Calculated properties

compound; symmetry; functional; result
Ba3SiF; C2/m; r2SCAN+rVV10; "field gradient Vzz (Si) 4.50 ×10²¹ V/m²; field gradient's asymmetry (Si) 0.52; field gradient Vzz (F) -0.92 ×10²¹ V/m²; field gradient's asymmetry (F) 0.16"
BiCoVO5; P-1; r2SCAN+U; "nearest neighbours (V–O) 1.67 Å; nearest neighbours (Co–O) 2.04 Å; nearest neighbours (Bi–O) 2.10 Å"
La2FePtN; P4/mmm; DFT-r2SCAN; "nearest neighbours (Fe–N) 1.84 Å; nearest neighbours (La–N) 2.62 Å; nearest neighbours (La–Pt) 3.20 Å"
Ba2AlPuS5; Cmc21; r2SCAN+rVV10; calculated band gap 0.77 eV
SrIr2Ga5; Immm; DFT-r2SCAN; "shear modulus 34.7 GPa; Young's modulus 89.8 GPa; Poisson ratio 0.29; density 9.06 g/cm³; hydrostatic bulk modulus 71.1 GPa; universal anisotropy index 0.38"
ZnIn6Ga; Amm2; DFT-r2SCAN; "mean Bader charge (Zn) -0.06 e; mean Bader charge (In) 0.04 e; mean Bader charge (Ga) -0.15 e"
Hf6CrBi2; P-62m; DFT-r2SCAN; "quadrupole coupling size (Bi) 8.38 MHz; highest NQR line (Bi) 1.40 MHz"
Ca7CrN6; Pbcn; r2SCAN shifted to the HSE06 gap; "refractive index at long wavelengths 2.47; electronic permittivity 6.10; refractive index at 589 nm 3.02; birefringence at long wavelengths 0.075; birefringence at 589 nm 0.866; onset of direct absorption at 1 per μm 1.92 eV"
RhCu2Al4; Cmmm; DFT-r2SCAN; formation energy -0.53 eV per atom
Y6AsS5; C2/m; DFT-r2SCAN; "unscreened plasma energy of free electrons 5.57 eV; least unscreened plasma energy over polarisations 5.51 eV; lowest plasmon 2.52 eV; width of clear window above plasmon 0.19 eV; plasmonic quality −ε1/ε2 at 633 nm 3.5; sunlight absorbed by an opaque piece 29 %"
Pd2Sc2O7; Fd-3m; DFT-r2SCAN; bulk modulus 217 GPa
K2RuOF4; Pbam; DFT-r2SCAN; electron effective mass 0.66 electron masses
Li4TiO4; Cmcm; r2SCAN shifted to the HSE06 gap; "onset of direct absorption at 1 per μm 6.61 eV; calculated onset above band gap 0.15 eV; onset of direct absorption at 10 per μm 6.76 eV; direct absorption at 589 nm 0.00 per μm; efficiency of an ideal solar cell 0.5 μm thick by direct absorption 0.0 %"
Sc2Ru2C3; C2/m; DFT-r2SCAN; "mean Bader charge (Sc) 1.68 e; mean Bader charge (Ru) 0.31 e; mean Bader charge (C) -1.32 e"
LaY4Cu5; P4/mmm; DFT-r2SCAN; resistivity times mean free path along worst axis 17.6 ×10⁻¹⁶ Ω m²
Sr2CaSbO6; P21/c; DFT-r2SCAN; "magnetisation 0.081 T; spin polarisation at Fermi level -100 %"